{"compound": "2H-aluminum nitride", "method": "revPBE+D3", "unit cell dimension a [Å]": 3.102, "lattice parameter c [Å]": 4.964, "observed": "a = 3.11, c = 4.98 Å (wurtzite, 298 K, ultrafine powder, X-ray diffraction)"}